compound  system  theory  remark  electron-impact ionisation rate coefficient for Maxwellian electrons at kT = 2 eV [m³/s]  electron-impact ionisation rate coefficient for Maxwellian electrons at kT = 3 eV [m³/s]  electron-impact ionisation rate coefficient for Maxwellian electrons at kT = 5 eV [m³/s]  electron-impact ionisation rate coefficient for Maxwellian electrons at kT = 10 eV [m³/s]
gaseous SiBr(OMe)3  name: bromotrimethoxysilane  binary-encounter-Bethe (BEB) theory on G0W0 levels//ωB97X-D3(BJ)  not checked against measurements  3.4e-16  3.3e-15  2.4e-14  1.3e-13